First-principles data

We ran linear response in PBEsol on Sc2MoC2N (P63/mmc) and found that its λe-ph is 1.77.

When BaAg2S2 (P-3m1) is calculated with DFT-HSE06, the computed Eg (direct) is 1.96 eV.